Compound, Space group, Method, Result
Sr3AlP3, Cmce, r²SCAN+rVV10, 3p-projected electron count per Al site in the occupied bands 2.0; 3p-projected electron count per P site in the occupied bands 4.6; occupied P 3p band center relative to the valence band maximum -1.37 eV
Sc6WBi2, P-62m, r2SCAN, "6p-projected electron count per Bi site in the occupied bands 4.1; bismuth 6p band centre (filled states only, Fermi level at zero) -3.04 eV"
Bi2CoTiO6, R3, r²SCAN+U, 3d-projected electron count per Ti site in the occupied bands 1.9; occupied Ti 3d band center relative to the valence band maximum -3.66 eV; 2p-projected electron count per O site in the occupied bands 5.0; occupied O 2p band center relative to the valence band maximum -3.06 eV
BaAu2In3, C2/m, r2SCAN, "5p-projected electron count per Ba site in the occupied bands 6.0; barium 5p band centre (filled states only, Fermi level at zero) -13.78 eV; 5d-projected electron count per Au site in the occupied bands 9.7; gold 5d band centre (filled states only, Fermi level at zero) -4.72 eV; 5s-projected electron count per In site in the occupied bands 1.3; indium 5s band centre (filled states only, Fermi level at zero) -5.36 eV"
CeNdH2Br4, P-6m2, r²SCAN+rVV10, 4p-projected electron count per Br site in the occupied bands 5.3; occupied Br 4p band center relative to the valence band maximum -3.73 eV
SrFeF5, Cm, r²SCAN+U, 3d-projected electron count per Fe site in the occupied bands 5.5; occupied Fe 3d band center relative to the valence band maximum -5.10 eV; 2p-projected electron count per F site in the occupied bands 5.7; occupied F 2p band center relative to the valence band maximum -2.10 eV
TlBiMgBr6, P-31c, r²SCAN+rVV10, 4p-projected electron count per Br site in the occupied bands 5.5; occupied Br 4p band center relative to the valence band maximum -1.87 eV
Rb4YbI6, R-3c, r²SCAN+rVV10, 4p-projected electron count per Rb site in the occupied bands 6.0; occupied Rb 4p band center relative to the valence band maximum -13.07 eV; 5d-projected electron count per Yb site in the occupied bands 1.6; 4f-projected electron count per Yb site in the occupied bands 14; occupied Yb 4f band center relative to the valence band maximum -0.01 eV; 5p-projected electron count per I site in the occupied bands 5.6
Y12Co6Sn, Im-3, r2SCAN, "4d-projected electron count per Y site in the occupied bands 2.1; yttrium 4d band centre (filled states only, Fermi level at zero) -1.49 eV; 3d-projected electron count per Co site in the occupied bands 7.9; cobalt 3d band centre (filled states only, Fermi level at zero) -1.77 eV; 5s-projected electron count per Sn site in the occupied bands 1.4; tin 5s band centre (filled states only, Fermi level at zero) -7.48 eV"
C13H15NO3, P-1, r²SCAN+rVV10, 2p-projected electron count per C site in the occupied bands 2.7; occupied C 2p band center relative to the valence band maximum -4.70 eV; 1s-projected electron count per H site in the occupied bands 0.7; occupied H 1s band center relative to the valence band maximum -5.04 eV; 2p-projected electron count per O site in the occupied bands 4.5; occupied O 2p band center relative to the valence band maximum -3.59 eV
BaNi2Si, Pmmn, r2SCAN, "5p-projected electron count per Ba site in the occupied bands 6.0; barium 5p band centre (filled states only, Fermi level at zero) -14.04 eV; 3d-projected electron count per Ni site in the occupied bands 9.0; nickel 3d band centre (filled states only, Fermi level at zero) -2.04 eV; 3p-projected electron count per Si site in the occupied bands 3.5; silicon 3p band centre (filled states only, Fermi level at zero) -3.42 eV"
Ag3Mn3VS8, R-3m, r2SCAN, "3p-projected electron count per S site in the occupied bands 4.8; sulfur 3p band centre (filled states only, Fermi level at zero) -3.53 eV"